First-principles data

r²SCAN+rVV10 predicts that Sc2FeC2 (space group C2/m) (remark: doubtful: it includes the strain energy of another functional's geometry) has a ΔH_f of -0.48 eV atom⁻¹.